DFT results

We ran r2SCAN on the Ag-Au-Sn compound AgAu₂Sn₄ in R3̄m and found that its DOS at the Fermi level (SOC included) is 0.36 per eV per atom.